Calculated properties

PBEsol predicts that MoIr<sub>2</sub>Al (P4/mmm, tetragonal) has an electronic density of states near the Fermi level (within about 0.2 eV) of 0.301 states/eV per atom, a mean carrier speed at the Fermi energy of 6.856 10⁵ m/s, a Hill-averaged shear modulus G<sub>H</sub> of 172.8 GPa, a polycrystalline Young's modulus (Hill) of 432.5 GPa, a C11 of 569.1 GPa and a C12 of 121.3 GPa.
rMS-RPBEl gives NbTa<sub>4</sub>Mo (P3m1, trigonal) an electronic density of states near the Fermi level (within about 0.2 eV) of 1.113 states/eV per atom.
optB88-vdW gives ZrNbWPd (Immm) (+2% uniaxial strain along [010], other dimensions held) an electronic density of states near the Fermi level (within about 0.2 eV) of 0.837 states/eV per atom.
LDA predicts that TaZr<sub>2</sub>Ge<sub>6</sub> (C222, orthorhombic) has an electronic density of states near the Fermi level (within about 0.2 eV) of 0.317 states/eV per atom.